First-principles data

A randomly mixed alloy of V₂.₂₅Cr₀.₇₅S₄ [C2/m] was studied in r²SCAN, where its E_mix equals 6.1 meV atom⁻¹, its symmetric Margules parameter W equals 0.076 eV per shared site, its ρ equals 4.00 g/cm³ and its volume in excess of the Vegard's law prediction equals 0.4 %.
Be on Ge's site in Be2Ge2As3P [C2] (in the growth that favours it most) was studied in r²SCAN with HSE06 band edges (remark: further charges may be stable), where its defect formation energy at the valence band maximum (q = 0) equals 1.59 eV, its defect formation energy at the valence band maximum (q = -1) equals 1.63 eV and its defect formation energy at the valence band maximum (q = -2) equals 1.77 eV.
The (0001) surface of Ca4V2O9 [P-3c1] (ending in Ca over 3 O, from the bulk band edges) was studied in HSE06, where its electron affinity χ equals 0.87 eV.
The (011̄2) surface plane of HgCd₂O₃ [R3̄m] (outermost layer Cd, subsurface O) was studied in r²SCAN, where its outward displacement of the outermost Cd atoms relative to the slab centre equals -0.50 Å.
The O_P-Te_P associate in gallium phosphide was studied in r²SCAN, where its metastable ε(+2/+1) − E_v equals 0.79 eV.
Within r²SCAN, the (001) surface plane of Zr₄NbC₅ [I4/mmm] (outermost layer ZrC, subsurface ZrC and NbC) is found to have a WF of 3.77 eV.
Gd on Li's site in LiBO2 [I-42d] (in the growth that favours it most) was studied in r²SCAN with HSE06 band edges, where its defect formation energy at the valence band maximum (q = -4) equals 41.58 eV.
Br on Se's site in Sr4Se3S [P4/mmm] (site 1c at 0.5 0.5 0) was studied in r²SCAN+rVV10 with HSE06 band edges, where its ε(+1/0) − E_v equals 3.05 eV and its E_c − ε(+1/0) equals 0.05 eV.
Within r²SCAN with HSE06 band edges, Znᵢ in zinc silicate-II (remark: further charges may be stable) is found to have a number of unpaired electrons in the +2 charge state of 0.00, a number of unpaired electrons in the +1 charge state of 1 and a number of unpaired electrons in the 0 charge state of 0.00.
Within HSE06, the N_O-Si_Zr associate in monoclinic zirconia (remark: the host may rearrange around N_O–Si_Zr(+7); N_O–Si_Zr(+7) may not be converged; shallow levels aren't counted) is found to have a highest thermodynamically stable charge state of 7 e.
The O_P-Se_P associate in indium phosphide was studied in HSE06 (remark: the host may rearrange around O_P–Se_P(0)), where its ε(+2/0) − E_v equals 0.89 eV and its E_c − ε(+2/0) equals 0.47 eV.
A random alloy of Mg0.938Zn0.062O [Fm-3m] was studied in r²SCAN, where its formation energy from the elements equals -2.88 eV atom⁻¹.
Within r²SCAN, a random alloy of In0.75Bi0.25N [P63mc] (remark: The cell didn't keep the structure that is given, since its atoms moved up to 1.4 Å from their sites, so its values are those of a distorted form) is found to have a formation energy from the elements of 0.18 eV atom⁻¹.
The (101) surface plane of YTiGe [I4/mmm] (outermost layer half a layer of Ti, subsurface Y) was studied in r²SCAN, where its E_surf equals 1.78 J m-2.
La_Sr in strontium aluminum niobate [Fm3̄m] was studied in r²SCAN with HSE06 band edges (remark: further charges may be stable), where its ε(+1/0) − E_v equals 3.95 eV and its E_c − ε(+1/0) equals 0.56 eV.
Within r²SCAN with HSE06 band edges, Ge on Ti's site in Y4Ti3GeO14 [R-3m] (in the growth that favours it most) (remark: further charges may be stable; Its formation energy is below zero at every Fermi level, so either the crystal takes up this defect in bulk, or a competing phase that would limit it isn't listed) is found to have a defect formation energy at the valence band maximum (q = 0) of -0.13 eV.
Within r²SCAN+rVV10, a random alloy of Zn0.867Cr0.133Te [F-43m] is found to have a mean first-shell distance R for Zn–Te pairs of 2.63 Å and a mean first-shell distance R for Cr–Te pairs of 2.69 Å.
Within DD-RSH-CAM, Li on Mg's site in Bi2MgSe4 [R-3m] is found to have an ε(0/-1) − E_v of 0.00 eV and an E_c − ε(0/-1) of 1.21 eV.
The (101̄) surface plane of C₁₈H₂₀Cu₂I₂N₂O₄S₂ [P1̄] (outermost layer OH (out of O₂H), subsurface O (out of O₂H) and H, from the bulk band edges) was studied in HSE06, where its electron affinity χ equals 4.39 eV.
A randomly mixed alloy of Te₀.₈₇₅Se₀.₁₂₅O₃ [R3̄c] was studied in HSE06, where its calculated band gap including spin-orbit coupling equals 2.70 eV, its calculated smallest direct band-gap energy E_g,dir equals 2.74 eV and its calculated E_g bowing factor equals 1.48 eV.
Within r²SCAN, the (110) surface plane of manganese nickel nitride antiperovskite (outermost layer half a layer of Mn, subsurface MnNiN) is found to have a scalar surface stress ½ Tr f (positive if tensile) of 2.0 N/m.
Luᵢ in C-type lutetium pyrosilicate was studied in HSE06 (remark: further charges may be stable), where its ε(+3/+2) − E_v equals 4.34 eV, its E_c − ε(+3/+2) equals 2.20 eV, its ε(+2/+1) − E_v equals 5.17 eV and its E_c − ε(+2/+1) equals 1.37 eV.
The (101) surface plane of Rb₂C₆O₄Br₂·2H₂O [P2₁/c] (outermost layer Rb (out of RbC₂O₂H), subsurface Br, half a layer of H, O, C, C₂O₂H (out of RbC₂O₂H), RbC₂O₂H, C, O, Br, 2 H, Br, O, C, RbC₂O₂H and RbC₂O₂H, from the bulk band edges) was studied in r²SCAN+rVV10, where its electron affinity χ equals 3.05 eV.
Within HSE06, the As_Ge-F_O associate in rutile germanium dioxide [P4₂/mnm] is found to have a binding energy ((As_Ge–F_O)⁺² from As_Ge⁺¹ + F_O⁺¹, energy released on pairing) of -0.55 eV and a binding energy ((As_Ge–F_O)⁰ from As_Ge⁻¹ + F_O⁺¹, energy released on pairing) of 1.25 eV.
O_Sb in Hf₂ZrPt₄Sb₄ [I4̄2m] (site 4c at 0 0.5 0, in the growth that favours it most) was studied in r²SCAN with HSE06 band edges (remark: further charges may be stable), where its formation energy for E_F in the middle of the band gap equals 5.33 eV.
Interstitial O in BaCa(CO3)2 [P21/m] (in the growth that favours it most) was studied in r²SCAN with HSE06 band edges (remark: further charges may be stable), where its defect formation energy at the valence band maximum (q = 0) equals 2.62 eV, its defect formation energy at the valence band maximum (q = -1) equals 4.91 eV and its defect formation energy at the valence band maximum (q = -2) equals 7.29 eV.
Within r²SCAN+U, the (100) surface plane of beta-cobalt tetraborate (outermost layer O, subsurface B) is found to have an outward displacement of the outermost O atoms relative to the slab centre of 0.06 Å.
Within r²SCAN, the (010) surface plane of BaCoS₂ [P1̄] (outermost layer S, subsurface Ba, from the bulk band edges) is found to have an electron affinity χ of 3.38 eV.
Within r²SCAN, the (101̄1) surface plane of Ba₃Ga₂Al₃ [P6₃/mmc] (outermost layer half a layer of Ba, subsurface Ba and Al) is found to have an E_surf of 0.73 J m-2.
Within HSE06, the (20-1) surface of MnV2Se4 [C2/m] (ending in Se over VSe, from the bulk band edges) is found to have an ionization potential of 5.69 eV.
Within r²SCAN with HSE06 band edges, Ga_Ge in ordered Ge₀.₁₈₇₅Si₀.₈₁₂₅ [P1] (site 1a at 0.5 0.82 0.06, in the growth that favours it most) is found to have a defect formation energy at the valence band maximum (q = 0) of 0.86 eV and a defect formation energy at the valence band maximum (q = -1) of 0.89 eV.
The (110) surface of Sc4S3 [Cmmm] (ending in 2 Sc over 2 S) was studied in r²SCAN, where its WF equals 4.06 eV.